Computed values

Task: estimate the transition-state theory on r²SCAN-D4//PBE0-D3(BJ) result for the gas-phase reaction ReO3Me + NH3 → ReO3(NH2) + CH4 (remark: not checked against measurements; the barrier from the reactants' complex may be much higher).
Answer: log10(k_obs/s⁻¹) under pseudo-first-order conditions, 100 Pa co-reactant, 200 °C -13.3, log10(k_obs/s⁻¹) under pseudo-first-order conditions, 100 Pa co-reactant, 300 °C -10.5 and log10(k_obs/s⁻¹) under pseudo-first-order conditions, 100 Pa co-reactant, 400 °C -8.5